With r2SCAN meta-GGA, we obtain for Sr$_2$Cu$_2$Ga [Immm] a formation energy of -0.2 eV/atom.